{"compound": "the transition state of the gas-phase oxidative addition TaHCp2 + NH3 → TaH2(NH2)Cp2", "system": "triplet path", "method": "ωB97X-D3(BJ)", "d(N–H) of the breaking bond [angstrom]": 1.46, "Mayer bond order of the breaking N–H bond": 0.25, "bond-forming Ta···N distance [angstrom]": 2.16, "Mayer bond order of the developing tantalum–nitrogen bond": 0.73, "bond-forming Ta···H distance [angstrom]": 1.95, "Mayer bond order of the developing tantalum–hydrogen bond": 0.27}